Computed values

At the RPBE//r2SCAN+rVV10 level, the removal of one surface atom as Al(g) on initially bare Al(100), after adsorbing 0.8 N per nm² (1.27 nm² cell) (remark: not checked against measurements; a rebuilt layer, which a real surface needn't reach; an upper bound) shows a removal energy at the easiest site found, with any ligands taken from the surface of 3.90 eV.
According to rev-vdW-DF2//r2SCAN+rVV10, the removal of one surface atom as H2O(g) on SrO-terminated (001) surface of tetragonal SrTiO3, bare before adsorbing 14.9 HCl per nm² (periodic surface cell, 1.21 nm² in area) (remark: not checked against measurements; a lower structure may exist; a rebuilt layer, which a real surface needn't reach; an upper bound) has a removal energy at the easiest site found, with any ligands taken from the surface of 0.83 eV.
According to rev-vdW-DF2//r2SCAN+rVV10, the removal of one surface atom as HfF(g) on initially bare HfN(100), after adsorbing 14.7 F per nm² (0.81 nm² cell) (remark: not checked against measurements; a rebuilt layer, which a real surface needn't reach; an upper bound; r2SCAN+rVV10's magnetism here may be an artefact) has a removal energy at the easiest site found, with any ligands taken from the surface of 7.51 eV.
At the RPBE//r2SCAN+rVV10 level, the removal of one surface atom as AlF3(g) on rearranged form of fluorinated α-Al2O3(1-102), with terminal F and bridging F, after replacing 2.5 O per nm² by 2 F each (periodic surface cell, 1.22 nm² in area) (remark: not checked against measurements; a rebuilt layer, which a real surface needn't reach; an upper bound) shows a removal energy at the easiest site found, with any ligands taken from the surface of 2.08 eV.